Computed values

Task: estimate the DD-RSH-CAM result for Ga on Mg's site in MgZn7Se8 (space group F-43m) (an ordered alloy).
Answer: distance between Ga and its nearest neighbor Se in the -1 charge state 2.59 Å and displacement of Ga from the lattice site in charge state -1 1.57 Å